Formula; Space group; Case; Functional; Remark; Result
InGaZnO4 in the amorphous state; -; "O atom (bonded to 1 In, 1 Ga and 1 Zn; 2.80 Å from the defect) at an O vacancy holding two H (charge 0; as two H on metals; the missing O was bonded to 3 In and 1 Ga; nearest metals Ga at 1.7 Å, In at 2.1 Å, In at 2.3 Å, In at 2.6 Å and Zn at 3.4 Å)"; LAK on r2SCAN geometries; "such values missed their lab check; a learned potential made the glass"; ¹⁷O C_Q 5.38 MHz
single gas-phase pair of neutral Ar atoms; -; lowest electronic state found, head-on collision, by centre-of-mass energy; scalar-relativistic ωB97M-V; the same calculation in r2SCAN missed its lab check on noble gases' repulsion below 80 eV; "minimum internuclear distance at a collision energy of 1000 eV 0.4557 Å; minimum internuclear distance at a collision energy of 3000 eV 0.2936 Å"
SiO2(101) (α-cristobalite, 4.9 single silanols/nm²); -; band of the torsion of OH bonded to Si (one mode per cell) at the reacting site after the step O-HfCl3* + N2H4 → O-HfCl2(NHNH2)* + HCl (earlier: HfCl4 binds at O-H and loses Cl as HCl), 1.6 nm² cell; GGA-PBEsol; "not checked against measurements; the product may have lower forms; rough, from few k-points"; I_IR per cell (in-plane, x + y) 96 km/mol
amorphous Si2N2O (1.7 NH2/nm², 3.4 OH/nm², 3.4 NH/nm²); -; reaction N-H* + RuO4 → N-RuO3(OH)*, 1.18 nm² cell; optB88-vdW//r2SCAN+rVV10; "r2SCAN+rVV10 missed its lab check on barriers; an electron probably moves on adsorption; its edge-sharing tetrahedra may be unusually reactive; one patch of a glass that a learned potential made; the slab has a lower form"; E_TS − E_IS, with the adsorbed state as initial state (IS) 1.30 eV
the reaction Zr(CH3NCH2)(N(CH3)2)2(Cp)* → Zr(N(CH3)2)2(Cp)* + CH3NCH2* on Si-terminated ZrSi2(021) (axes c < a < b); -; -; optB88-vdW//rev-vdW-DF2; the same calculation in rev-vdW-DF2 missed its lab check; activation barrier relative to the adsorbed reactant 1.11 eV
sapphire (aluminum(III) oxide); -; W_i center, charge +1, spin 1/2, about Ci symmetry, nucleus: Al with 6 O at 1.79 to 2.22 Å and 1 W at 2.28 Å, 2.28 Å from the atom with the most spin, mean of 2 alike; PBEsol on HSE06 geometries; -; "²⁷Al C_Q -12.4 MHz; atomic spin population (Voronoi partitioning) 0.007 electrons"
WSF4(s) → WSF4(g); -; chain structure, space group Pca21, 8 formula units per primitive cell; rev-vdW-DF2; "this method missed its lab check on differences between like compounds; probably too high, as the crystal has no thermal expansion or disorder"; molar sublimation entropy Δ_subS_m(298 K, 1 bar) 175 J/(mol K)
(0001) surface of AlN with three quarters of the topmost aluminum atoms capped by OH and the remainder by H2O; -; etch step *Al + *OH + HF(g) → *Al-F + H2O(g) (HF turning OH into H2O), 1.00 nm² cell; transition-state theory on HSE06-D3(BJ)//r2SCAN+rVV10; "not checked against measurements; other bonds change too; the polar slab has an unscreened field; the surface is metastable, as it has a lower form"; "log10 of the first-order rate constant in s⁻¹ for reaction of the adsorbed reactant at 25 °C 2.0; log10 of the first-order rate constant in s⁻¹ for reaction of the adsorbed reactant at 250 °C 6.4; log10 of the first-order rate constant in s⁻¹ for reaction of the adsorbed reactant at 600 °C 8.7"
amorphous In-Ga-Zn-O (In:Ga:Zn = 3:1:2); -; "O atom (neighbours Zn at 1.96 Å (which has 5 O), In at 2.19 Å (5 O), In at 2.22 Å (6 O), In at 2.41 Å (5 O); 2.69 Å from the defect) at interstitial H (charge 0; as H on metal; nearest metals In at 2.4 Å, Zn at 2.7 Å, Zn at 2.8 Å, Zn at 3.0 Å and In at 3.1 Å)"; LAK on r2SCAN geometries; "a learned potential made the glass; the structure isn't a minimum in HSE06; this form is never the stable one in HSE06"; "isotropic ¹⁷O hyperfine constant a_iso -10.8 MHz; ¹⁷O hyperfine coupling A_xx (smallest-magnitude principal value) -1.4 MHz; intermediate-magnitude principal value of the ¹⁷O hyperfine tensor -1.8 MHz; principal value of A(¹⁷O) with the largest magnitude -29.2 MHz"
gaseous HfCl2(OMe)2⁻; -; doublet, anion of: dichlorodimethoxohafnium; ωB97X-D3(BJ); -; "minimum Hf–Cl distance between central atom and ligand 2.457 Å; longest centre–ligand distance r_max(Hf–Cl) 2.490 Å; distance between the central Hf atom and a coordinating O atom 1.977 Å; angle between two Hf–Cl bonds 160 degrees; smallest ∠(Cl–Hf–O) 88 degrees; widest Cl–Hf–O angle 97 degrees"
bare Mo(110); -; "surface Mo atom (bonded to 10 Mo, and to N and Si of the adsorbate; 0.1 Å above the adsorbate-free surface's top heavy atom) beside reacted SiMe2(NMe2)2 (split into C5H15N2Si (on Mo) and CH3 (on Mo)), coverage 0.89 per nm²"; r2SCAN+rVV10; other products may be lower; "shortest Mo–Mo bond length 2.71 Å; maximum Mo–Mo bond length 3.17 Å; bond length between surface Mo and adsorbate N 2.29 Å; bond length between surface Mo and adsorbate Si 2.73 Å"
bare monoclinic WO3(001); -; ordered monolayer of the thiol C12H26S (R-SH → RS* + H*, R = dodecyl, H* on a surface anion), 1.84 molecules per nm², 1 per cell; BEEF-vdW on rev-vdW-DF2 geometries; "not checked against measurements; protons moved, so the layer isn't quite the equation's product"; average reaction energy per adsorbate (uncoated surface and gas as reference, negative = favourable) -1.26 eV
trinickel silicide; Pm-3m; nitrogen trapped by the nickel vacancy, N next to 5 Ni, including the vacancy's formation, N taken from N2 gas, removed Ni referred to the pure element; r²SCAN; not checked against measurements; "energy of solution ΔE_sol (ZPE not included) 2.68 eV; E_sol (with ZPE) 2.72 eV"
aqueous conversion of [MoO2(C2O4)(H2O)2] (distorted octahedral, singlet, ligand bound by 2 carboxyl O) to [MoO2(C2HO4)(OH)(H2O)] (octahedral, singlet, ligand bound by 2 carboxyl O, protonated at carboxyl O); -; "balanced by liquid water; ligand, in any protonation state: oxalate"; r2SCAN-D4/SMD//B3LYP-D4 with no outer waters; not checked against measurements; standard Gibbs free energy change at 25 °C -9.4 kJ mol⁻¹
H-covered Si(110); -; "reaction AsH3(g) + H* → AsH2* + H2(g) (exchange with a surface group; the two bonds swap partners) at a surface Si atom, 1.25 nm² cell"; r2SCAN+rVV10; -; "zero-point vibrational energy (ZPVE) correction to the barrier height, measured from the adsorbed state -0.07 eV; ZPE correction to the apparent activation barrier, measured from the separated reactants -0.04 eV; ΔZPE_ads before reaction 0.03 eV; ΔZPE of reaction (separated reactants → separated products) -0.09 eV"
amorphous In-Ga-Zn-O (In:Ga:Zn = 1:2:1); -; "In atom (bonded to 5 O; 3.58 Å from the defect) at an O vacancy holding one H (charge -1; as H on metal; the missing O was bonded to 1 In and 2 Ga; nearest metals Ga at 1.9 Å, In at 2.5 Å, Ga at 2.7 Å, In at 3.0 Å and In at 3.6 Å)"; r²SCAN; "not checked against measurements; a learned potential made the glass; metals trap two of the electrons, and in HSE06 such forms are almost never as stable as charge +1; includes a lasting rearrangement of the glass; without the cell's charged background, about 0.2 eV higher per unit of positive charge; with the core hole its sign may differ"; "In 1s binding energy shift in the initial-state approximation, relative to the In mean in the pristine film 0.54 eV; In 1s binding energy shift without final-state effects, relative to the same atom in the absence of the defect 0.25 eV"